Simulation summary

We ran r²SCAN on the (10-10) surface of Y2HfN3 (P-3m1) (8.6 Å film) and found that its surface energy per unit area is 2.3 J/m².
When Ti2PtNiAl2 (P-6m2) is calculated with r²SCAN, the average volume per atom is 15 A^3/atom.
We ran r²SCAN on Ca2Ti3O8 (C2/m) and found that its unit cell dimension a is 11.13 Å, its unit-cell parameter b is 6.070 Å and its c-axis length is 5.050 Å.
When an Y atom occupying a Sr lattice site in Pd6Sb4Sr (No. 187) (1 in 6) is calculated with r²SCAN (remark: doubtful: it includes the strain energy of another functional's geometry), the substitutional energy is 0.0 eV.
We ran r²SCAN on CuAl2O4 (Fd-3m) and found that its D(E) averaged from about 0.4 eV below to about 0.4 eV above EF is 0.425 states/eV per atom, its spin polarization around the Fermi energy is -96.71 % and its largest single-site spin moment (m_max) is 0.668 μ_B.
When neutral Si on the Ni site in Mg2Ni3Si Laves phase (24-atom cell, from the pure elements) is calculated with rev-vdW-DF2 (remark: doubtful: it includes the strain energy of another functional's geometry), the ΔEf is 0.7 eV.
We ran BLYP on the (110) surface of Pd2In (C2/m) (3.7 Å film) (remark: doubtful) and found that its D(E) averaged from about 0.2 eV below to about 0.2 eV above EF is 0.390 states/eV per atom.
We ran r²SCAN on an Ir6Ti5V(001) slab (No. 71) (18.2 Å film) and found that its mean nearest-neighbour (NN) spacing is 2.600 Å, its film thickness measured between the outermost atomic centers is 16.76 Å and its shortest interatomic distance is 2.502 Å.
When CuLa3 (No. 44) is calculated with r²SCAN, the D(E) averaged from about 0.2 eV below to about 0.2 eV above EF is 1.075 states/eV per atom and the ⟨vF⟩ is 2.689 10⁵ m/s.
We ran optB88-vdW on a Si atom occupying a Ga lattice site (12-fold site) in Cu4Ga6La (No. 187) (1 in 18) (remark: doubtful: it includes the strain energy of another functional's geometry) and found that its substitutional energy is 0.7 eV.
When Ni7Ag2 (P-31m) is calculated with GGA-PBEsol, the unit cell dimension a is 4.449 Å and the c-axis length is 6.215 Å.
When a K atom occupying a Sr lattice site (9-fold site) in Ag2Sr5Zn (No. 69) (1 in 20) is calculated with SevenNet-0 (machine-learned potential), the substitutional energy is 0.5 eV.
When the neutral Cu vacancy (next to 12 Cu) in AgCu9 (No. 83) (30-atom cell, Cu-rich) is calculated with HSE (remark: doubtful: it includes the strain energy of another functional's geometry), the ΔEf is 1.0 eV.
When a Zr atom occupying a Ta lattice site in 2Ha-tantalum(IV) selenide (1 in 8) is calculated with optB88-vdW (remark: doubtful: it includes the strain energy of another functional's geometry), the substitutional energy is -1.0 eV.
We ran rev-vdW-DF2 on neutral Ru on the Bi site (site 1 of 2) in Bi2NaO6Ru (No. 146) (30-atom cell, from the pure elements) (remark: doubtful: it includes the strain energy of another functional's geometry) and found that its ΔEf is 1.3 eV.
We ran vdW-DF3-opt2 on TiWGe2Si2 (F222) and found that its average volume per atom is 15 A^3/atom.
When the (110) surface of Sr2ZnPAs (Cmc21) (16.3 Å film) is calculated with HISS, the electron affinity χ is 1.6 eV.
We ran r²SCAN on a Hg atom occupying an In lattice site in Ba3ClInSe4 (No. 140) (1 in 4) and found that its unit cell dimension a is 8.593 Å, its c-axis length is 15.25 Å, its ⟨d⟩ from the doped site to its 4 NNs is 2.607 Å and its ΔV_atom/V_atom is -0.041 %.
We ran r²SCAN on the neutral C interstitial in Co3CuNi4 (No. 10) (32-atom cell) and found that its maximum host-atom displacement is 0.184 Å.
We ran GGA-PBEsol on AlNiRhY2 (No. 44) and found that its lowest zone-centre optic mode frequency (negative when imaginary) is 105.6 cm^-1.
When the (10-10) surface of Ca4Pt3Ag (R-3m) (5.7 Å film) is calculated with r²SCAN, the mean nearest-neighbour (NN) spacing is 2.815 Å, the film thickness measured between the outermost atomic centers is 4.661 Å and the shortest interatomic distance is 2.697 Å.
When a neutral Cu interstitial in In4P2AsSb (Cm) (32-atom cell, from the pure elements) is calculated with GGA-PBEsol (remark: doubtful), the ΔEf is 1.3 eV.
When a CsF6HgLi(11-20) slab (No. 149) (10.9 Å film) is calculated with LDA (remark: doubtful: the cells may differ in a second way, such as a distortion that only some of them made, so their differences needn't come from the stated change), the ionization potential is 8.0 eV.
When Ir4La2Si3V (No. 115) is calculated with vdW-DF2, the D(E) averaged from about 0.4 eV below to about 0.4 eV above EF is 0.676 states/eV per atom, the spin polarization around the Fermi energy is -3.49 % and the largest single-site spin moment (m_max) is 0.504 μ_B.
When a sheet of MoS3SeW (No. 6) (1 layer) is calculated with PBE0@PBE, the calculated band gap is 3.0 eV.
We ran HSE on the (010) surface of Sr3As2 (Immm) (11.9 Å film) and found that its ionization potential is 3.3 eV.
When a (101) film of HfSiTi (about 10 Å thick (on the ordered crystal's own axes), with Ta for the outermost Ti) is calculated with GGA-PBEsol, the D(E) averaged from about 0.2 eV below to about 0.2 eV above EF is 0.994 states/eV per atom.
We ran r2SCAN+rVV10 on neutral Se on the Mo site (next to 6 Se) in Mo2Se7Ta2Te (No. 6) (24-atom cell) and found that its D(E) averaged from about 0.4 eV below to about 0.4 eV above EF is 0.461 states/eV per atom.
When S6Sn2Te (No. 162) is calculated with PET-OMat-S+D3(BJ) (machine-learned potential), the G_VRH is 18.13 GPa, the E_Hill is 45.42 GPa, the C11 is 107.3 GPa, the C12 is 32.15 GPa, the C13 is 13.10 GPa and the C33 is 23.42 GPa.
We ran r²SCAN on a Ga2LaPd2Sc(10-10) slab (No. 164) (7.7 Å film) and found that its mean nearest-neighbour (NN) spacing is 2.614 Å, its film thickness measured between the outermost atomic centers is 6.003 Å and its shortest interatomic distance is 2.439 Å.
When AuBa2P (No. 225) is calculated with GGA-PBEsol, the lowest zone-centre optic mode frequency (negative when imaginary) is 63.63 cm^-1.
When a Zr atom occupying a Ti lattice site (site 1 of 2) in BiN2STi4 (No. 187) (1 in 16) is calculated with PET-OMAD-S (machine-learned potential), the substitutional energy is 0.1 eV.